Computed values

r2SCAN+rVV10 run on rhombohedral BiLa3O2Se (space group R3m) finished: ρ = 7.02 g/cm3, formation energy ΔE_cp relative to the most competing phases = 122 meV atom⁻¹, atomisation energy per atom = 6.06 eV per atom
r2SCAN+rVV10 run on tetragonal BiSn2Li5 (space group P4/mmm) finished: ρ = 5.14 g/cm3, formation energy ΔE_cp relative to the most competing phases = 39 meV atom⁻¹, atomisation energy per atom = 2.64 eV per atom, DOS at E_F = 0.19 per eV per atom
r2SCAN+rVV10 run on monoclinic BiIn2La2Sb3 (space group Pm) finished: ρ = 7.52 g/cm3, formation energy ΔE_cp relative to the most competing phases = 12 meV atom⁻¹, atomisation energy per atom = 3.90 eV per atom, DOS at E_F = 0.24 per eV per atom
r2SCAN+rVV10 run on monoclinic Sn2Na2S3 (space group Cm) finished: ρ = 3.56 g/cm3, formation energy ΔE_cp relative to the most competing phases = 10 meV atom⁻¹, atomisation energy per atom = 3.53 eV per atom